Computed values

| Formula | Space group | Functional | Remark | Energy of mixing ΔE_mix (reference states: MgZnO2 and CdZnO2, both in space group P4/mmm) [meV/atom] |
|---|---|---|---|---|
| MgCdZn2O4 | I4/mmm | PBE+D3 | doubtful: the cell and its end members may not have kept one structure | 19.13 |